Calculated properties

When a surface Rh atom (bonded to H and 9 Rh; level with the adsorbate-free surface's top heavy atom; one of 3 alike) beside reacted HI (split into I (on Rh) and H (on Rh)) on clean Rh(111) surface (coverage 1.01 per nm²) is calculated with r2SCAN ΔSCF on r2SCAN+rVV10 geometries (remark: its lab check passed, but had no case like this; other products may be lower), the Rh 3d5/2 binding energy (referenced to the Fermi level, calibrated to one measured line) is 306.80 eV, the ΔBE(Rh 3d5/2) vs. the substrate peak is -0.42 eV, the Rh 3d5/2 core-level shift excluding final-state screening, relative to the same line of the substrate is -0.47 eV and the final-state contribution to the Rh 3d5/2 core-level shift relative to the substrate peak is 0.05 eV.
We ran r2SCAN+rVV10 on the band of the umbrella of CH3 bonded to N (2 modes per cell) at the reacting site before the step NMe2* + H* → HNMe2 (earlier: HNMe2 dissociates at a bond to H) on clean Mo(110) surface (1.1 nm² cell) (remark: such values missed their lab check in r2SCAN+rVV10) and found that its harmonic freq. (intensity-weighted avg.) is 1444 cm⁻¹ and its harmonic band position after H → D exchange is 1110 cm⁻¹.
We ran RPBE//r2SCAN+rVV10 on the reaction H(surface) + HI(g) → I(surface) + H2(g) on 4H-SiC(000-1), with one H on each top C atom, after replacing 6.1 H per nm² by I (0.98 nm² cell) (remark: r2SCAN+rVV10 missed its lab check on metals; on the hexagonally stacked one of this polytype's two terraces) and found that its average ΔE of reaction over the coverage range from zero to the present coverage is 1.27 eV and its mean energy of reaction for raising the coverage from 3.1 per nm² to this value is 1.81 eV.
When O on As's site next to O on As's site in zinc-blende AlAs [F-43m] (charge +2, C2v symmetry, local vibrational mode: the highest of 10 found about its light atoms, shared by the defect's O and O) is calculated with r2SCAN (remark: further local modes may be missing), the harmonic frequency ω is 504 cm⁻¹, the harmonic mode frequency ω (64-site supercell, Brillouin zone sampled at one point) is 504 cm⁻¹ and the ω_harm (¹⁸O substituted for ¹⁶O at both defect O atoms) is 482 cm⁻¹.